Crystal & Space group & Method & Volume [Å³/atom] \\
\hline
rhombohedral Al1 As2 Ga3 Sb2 & R3m & PBEsol & 25.7 \\